DFT results

compound	symmetry	system	functional	remark	result
ordered PbHgSe<sub>1.5</sub>Te<sub>0.5</sub>	P3m1	-	LDA	without LO-TO splitting	highest phonon wavenumber at q = 0 (without LO–TO splitting) 161 cm^-1
ordered In<sub>0.5</sub>Al<sub>0.5</sub>P	I-42d	+3% biaxial strain in the (001) plane	rVV10	-	mean atomic volume 24 A^3/atom
InHg<sub>2</sub>AgSe<sub>2</sub>S<sub>2</sub>	Fmm2	-	MACE-MPA-0+D3(BJ) (machine-learned potential)	-	E<sub>f</sub> -0.3 eV/atom
calcium aluminum sulfide CaAl<sub>2</sub>S<sub>4</sub>	I422	-	PBEsol	doubtful	hole conductivity effective mass (directional harmonic mean) 1.086 m_0